| Formula | Space group | Method | E_form [eV per atom] |
|---|---|---|---|
| Ga2Ge2O7 | No. 12 | r²SCAN | -1.86 |